DFT results

With HSE06@PBE, we obtain for the K2RbCl3(110) surface (#139) (6.3 Å thick film) a calculated lowest direct bandgap of 6.103 eV. Calculations on the neutral Nb vacancy (VNb) in NbMo2CN2 (#187) (24-atom simulation cell) with GGA-PBEsol yield an average displacement of first-nearest-neighbor atoms away from the defect site of 0.061 Å and a maximum host-atom displacement of 0.064 Å.